DFT results

crystal	symmetry	method	result	lab value
NdTeO3Br	P4/nmm	r²SCAN+rVV10 shifted to the HSE06 gap	n∞ 2.55; ε∞ 6.52; index of refraction at 589 nm 3.10; long-wavelength birefringence 0.307; birefringence at 589 nm 0.821; E_onset (direct absorption, α = 1/μm) 1.36 eV	-
Sr2BiAlSe5	Cmc21	r²SCAN+rVV10 shifted to the HSE06 gap	n∞ 2.71; ε∞ 7.34; index of refraction at 589 nm 3.00; long-wavelength birefringence 0.054; birefringence at 589 nm 0.084; E_onset (direct absorption, α = 1/μm) 2.59 eV	-
RbCaNpCl6	P-31c	r²SCAN+rVV10 shifted to the HSE06 gap	n∞ 1.61; ε∞ 2.60; index of refraction at 589 nm 1.63; long-wavelength birefringence 0.035; birefringence at 589 nm 0.040; Abbe number Vd 45	-
MgSnF4	C2	r²SCAN+rVV10 shifted to the HSE06 gap	n∞ 1.72; ε∞ 2.94; index of refraction at 589 nm 1.76; long-wavelength birefringence 0.139; birefringence at 589 nm 0.182; Abbe number Vd 21	-
Pb2V3O9	P1	r²SCAN+U shifted to the HSE06 gap	n∞ 2.21; ε∞ 4.88; index of refraction at 589 nm 2.28; long-wavelength birefringence 0.045; birefringence at 589 nm 0.051; Abbe number Vd 23	-
Mg2PoSe	I-42d	r²SCAN shifted to the HSE06 gap+SOC	n∞ 2.36; ε∞ 5.55; index of refraction at 589 nm 2.63; long-wavelength birefringence 0.000; birefringence at 589 nm 0.004; E_onset (direct absorption, α = 1/μm) 2.02 eV	-
C2H3F2NO	P21/c	r²SCAN+rVV10 shifted to the HSE06 gap	n∞ 1.54; ε∞ 2.38; index of refraction at 589 nm 1.55; long-wavelength birefringence 0.213; birefringence at 589 nm 0.227; Abbe number Vd 59	-
Pb3Ga3SbSi2O14	P321	r²SCAN shifted to the HSE06 gap	n∞ 1.95; ε∞ 3.79; index of refraction at 589 nm 1.99; long-wavelength birefringence 0.003; birefringence at 589 nm 0.004; Abbe number Vd 32	-
K3BS3	P21/c	r²SCAN+rVV10 shifted to the HSE06 gap	n∞ 1.87; ε∞ 3.52; index of refraction at 589 nm 1.93; long-wavelength birefringence 0.099; birefringence at 589 nm 0.117; Abbe number Vd 21	-
Sr3Fe2IrO9	C2/m	r²SCAN+U shifted to the HSE06 gap	n∞ 2.68; ε∞ 7.18; index of refraction at 589 nm 2.47; long-wavelength birefringence 0.139; birefringence at 589 nm 0.948; E_onset (direct absorption, α = 1/μm) 1.09 eV	-
Pb8MnSi6O21	R-3c	r²SCAN+U shifted to the HSE06 gap	n∞ 1.98; ε∞ 3.93; index of refraction at 589 nm 2.03; long-wavelength birefringence 0.019; birefringence at 589 nm 0.023; Abbe number Vd 28	-
MnAlF5	C2/c	r²SCAN+U shifted to the HSE06 gap	n∞ 1.42; ε∞ 2.01; index of refraction at 589 nm 1.42; long-wavelength birefringence 0.006; birefringence at 589 nm 0.007; Abbe number Vd 100	-
Ra2AsI	R-3m	r²SCAN+rVV10 shifted to the HSE06 gap	n∞ 2.36; ε∞ 5.58; index of refraction at 589 nm 2.71; long-wavelength birefringence 0.017; birefringence at 589 nm 0.082; E_onset (direct absorption, α = 1/μm) 1.88 eV	-
SrHfSi3O9	P-6c2	r²SCAN shifted to the HSE06 gap	n∞ 1.65; ε∞ 2.71; index of refraction at 589 nm 1.66; long-wavelength birefringence 0.001; birefringence at 589 nm 0.001; Abbe number Vd 66	-
Ba2CdP2	Cmc21	r²SCAN+rVV10 shifted to the HSE06 gap	n∞ 2.94; ε∞ 8.65; index of refraction at 589 nm 3.55; long-wavelength birefringence 0.023; birefringence at 589 nm 0.118; E_onset (direct absorption, α = 1/μm) 1.63 eV	-
RbCeSiS4	P21	r²SCAN+rVV10 shifted to the HSE06 gap	n∞ 1.98; ε∞ 3.92; index of refraction at 589 nm 2.02; long-wavelength birefringence 0.066; birefringence at 589 nm 0.075; Abbe number Vd 34	-
MnTiO3	Pnma	r²SCAN+U shifted to the HSE06 gap	n∞ 2.37; ε∞ 5.60; index of refraction at 589 nm 2.51; long-wavelength birefringence 0.042; birefringence at 589 nm 0.055; Abbe number Vd 11	MnTiO3 (pyrophanite): refractive index = 2.48 (at 589 nm, single listed index); MnTiO3 (pyrophanite, R-3): size of the birefringence = 0.27 (at 589 nm)
LiZnH3	P21/m	r²SCAN+rVV10 shifted to the HSE06 gap	n∞ 1.93; ε∞ 3.72; index of refraction at 589 nm 1.99; long-wavelength birefringence 0.150; birefringence at 589 nm 0.173; Abbe number Vd 22	-
Cs2PbZn2Se4	C2/m	r²SCAN+rVV10 shifted to the HSE06 gap	n∞ 2.46; ε∞ 6.06; index of refraction at 589 nm 2.66; long-wavelength birefringence 0.110; birefringence at 589 nm 0.147; E_onset (direct absorption, α = 1/μm) 2.71 eV	-
H-LiTa3O8	Pmma	r²SCAN shifted to the HSE06 gap	n∞ 2.11; ε∞ 4.46; index of refraction at 589 nm 2.17; long-wavelength birefringence 0.164; birefringence at 589 nm 0.194; Abbe number Vd 25	-
Sn3(P2O7)2	P-1	r²SCAN+rVV10 shifted to the HSE06 gap	n∞ 1.69; ε∞ 2.86; index of refraction at 589 nm 1.72; long-wavelength birefringence 0.054; birefringence at 589 nm 0.061; Abbe number Vd 38	-
K2UWO6	I4/mmm	r²SCAN+U shifted to the HSE06 gap	n∞ 2.30; ε∞ 5.28; index of refraction at 589 nm 2.58; long-wavelength birefringence 0.149; birefringence at 589 nm 0.554; E_onset (direct absorption, α = 1/μm) 1.44 eV	-
LiHfON	P4/mmm	r²SCAN shifted to the HSE06 gap	n∞ 3.14; ε∞ 9.84; index of refraction at 589 nm 2.18; long-wavelength birefringence 1.247; birefringence at 589 nm 0.155; E_onset (direct absorption, α = 1/μm) 0.75 eV	-
Rb2CrI2Cl2	Cmce	r²SCAN+U+rVV10 shifted to the HSE06 gap	n∞ 1.85; ε∞ 3.41; index of refraction at 589 nm 1.94; long-wavelength birefringence 0.003; birefringence at 589 nm 0.066; Abbe number Vd 7.5	-
NbS2I2	C2/m	r²SCAN+rVV10 shifted to the HSE06 gap	n∞ 2.56; ε∞ 6.54; index of refraction at 589 nm 2.77; long-wavelength birefringence 0.235; birefringence at 589 nm 0.346; E_onset (direct absorption, α = 1/μm) 2.59 eV	-
RbKAl2Cl8	R-3	r²SCAN+rVV10 shifted to the HSE06 gap	n∞ 1.60; ε∞ 2.57; index of refraction at 589 nm 1.62; long-wavelength birefringence 0.002; birefringence at 589 nm 0.002; Abbe number Vd 53	-
Ta3Mo(PO4)6	R3	r²SCAN+U shifted to the HSE06 gap	n∞ 1.79; ε∞ 3.22; index of refraction at 589 nm 1.86; long-wavelength birefringence 0.008; birefringence at 589 nm 0.009; E_onset (direct absorption, α = 1/μm) 2.56 eV	-
MnSnGeO6	P42nm	r²SCAN+U shifted to the HSE06 gap	n∞ 2.23; ε∞ 4.98; index of refraction at 589 nm 2.33; long-wavelength birefringence 0.131; birefringence at 589 nm 0.134; E_onset (direct absorption, α = 1/μm) 3.32 eV	-
Cs2PaS3	C2/m	r²SCAN+rVV10 shifted to the HSE06 gap	n∞ 2.04; ε∞ 4.17; index of refraction at 589 nm 2.12; long-wavelength birefringence 0.043; birefringence at 589 nm 0.047; E_onset (direct absorption, α = 1/μm) 2.74 eV	-
Pd2As2O7	C2/m	r²SCAN shifted to the HSE06 gap	n∞ 2.04; ε∞ 4.14; index of refraction at 589 nm 2.14; long-wavelength birefringence 0.325; birefringence at 589 nm 0.396; E_onset (direct absorption, α = 1/μm) 2.93 eV	-
Cs2HgCdF6	Fm-3m	r²SCAN shifted to the HSE06 gap	n∞ 1.61; ε∞ 2.61; index of refraction at 589 nm 1.63; Abbe number Vd 49; E_onset (direct absorption, α = 1/μm) 5.45 eV; calculated absorption threshold measured from the band-gap energy 1.74 eV	-
PaPuO6	I4/m	r²SCAN shifted to the HSE06 gap	n∞ 2.17; ε∞ 4.72; index of refraction at 589 nm 2.31; long-wavelength birefringence 0.043; birefringence at 589 nm 0.035; E_onset (direct absorption, α = 1/μm) 3.16 eV	-